First-principles data

1. Al4N3P [P3m1]: DFT (PBEsol) (remark: without LO-TO splitting) highest phonon wavenumber at q = 0 (without LO–TO splitting) 746 cm⁻¹
2. TaNi3 [Pm-3n], Ti substituting for Ta, 1 in 8: PET-OMat-S (machine-learned potential) substitution energy E_sub -0.2 eV